r2SCAN meta-GGA predicts that Al diffusion along the coincidence interface of Ru(0001) with Ta-terminated WC-type TaN(0001) (matched at 16:13 surface cells, rotated by 13.9°, TaN strained by 2.2% and 2.2%) (remark: this method missed its lab check; an idealized interface) has a substitutional Al energy relative to the most stable Al site there of 0.00 eV and an energy of the Al–vacancy pair on the Ru lattice sites above the Al ground-state configuration there of 1.31 eV.